PET-OMat-S (machine-learned potential) run on BeZn6S7 (R3m) (remark: without LO-TO splitting) finished: highest zone-center phonon frequency = 583 cm⁻¹
DFT-PBEsol run on ScNiGa (P-62m), +3% uniaxial strain along [1-100], other dimensions held (remark: doubtful) finished: density of states within about 0.2 eV of the Fermi level = 0.753 states/eV per atom, energy relative to the unstrained cell = 7.166 meV/atom